Simulation summary

| Formula | Space group | Case | Functional | Remark | Result |
|---|---|---|---|---|---|
| VNbO₄ | C2/m, No. 12 | (110)-oriented surface, 7.3 Å film | r2SCAN+D3(BJ)-ATM | doubtful: it includes the strain energy of another functional's geometry | surface energy 0.93 J/m2 |
| YCoSn | Pnma, No. 62 | Pt atom occupying a Co lattice site, 1 in 8 | DFT-PBEsol | doubtful | substitution energy -1.52 eV |
| Ga2Al2PSb3 | Cm | - | DFT-PBEsol | - | density of states within about 0.4 eV of the Fermi level 0.067 states/eV per atom |
| Rh₄InSn₆ | I4̄2m, No. 121 | (001)-oriented surface, 9.7 Å film | DFT-PBEsol | doubtful | density of states within about 0.2 eV of the Fermi level 0.453 states/eV per atom |
| WRu₄Al₃ | I4/mmm, No. 139 | neutral missing W atom, 32-atom cell | DFT (r2SCAN) | - | density of states within about 0.4 eV of the Fermi level 0.615 states/eV per atom |
| CdZn₂S₂Te | P3m1, No. 156 | neutral Zn on the Cd site, 24-atom cell, from the pure elements | PET-OMAD-S+D3(BJ) (machine-learned potential) | - | formation energy -0.35 eV |
| TiNbMoS₆ | - | freestanding sheet | DFT (r2SCAN) | doubtful: the average over energy may be far from the value at the Fermi level itself, and can even change the other way | density of states within about 0.4 eV of the Fermi level 0.603 states/eV per atom |
| Cu₂GeS₂Se | Imm2, No. 44 | (010)-oriented surface, 22.4 Å film | DFT (LDA) | - | calculated band gap 0.00 eV |
| NbV₅ | P3̄m1, No. 164 | (101̄0)-oriented surface, 14.8 Å film | DFT (r2SCAN) | - | density of states within about 0.2 eV of the Fermi level 1.525 states/eV per atom |
| MgRhCoSi | F4̄3m, No. 216 | (110)-oriented surface, 6.2 Å film | vdW-DF3-opt2 | doubtful: it includes the strain energy of another functional's geometry | surface energy 1.65 J/m2 |
| Hf₂Zr₂C₃ | P1̄, No. 2 | - | DFT-PBEsol | doubtful: it relaxed to a cell whose proportions differ from the given one's by over 8% | elastic Debye temperature 510.9 K |
| δ-AuSn | P6₃/mmc, No. 194 | Na atom occupying a Sn lattice site, 1 in 16 | DFT-PBEsol | - | density of states within about 0.4 eV of the Fermi level 0.344 states/eV per atom |
| YSc₂Cu | Cmcm, No. 63 | - | DFT (r2SCAN) | - | density of states within about 0.4 eV of the Fermi level 0.995 states/eV per atom |
| Zn2In3 | P4/mbm | (100) surface, 10.8 Å film | r2SCAN+SOC | - | work function 4.19 eV |
| In₄Ga₃AlSe₈ | P4̄2m, No. 111 | neutral missing Se atom (next to 1 Al and 1 Ga), 32-atom cell | HSE12s | - | density of states within about 0.4 eV of the Fermi level 0.110 states/eV per atom |
| tin monoarsenide | R3m, No. 160 | freestanding sheet, 3 layers | rVV10 | - | density of states within about 0.2 eV of the Fermi level 0.073 states/eV per atom |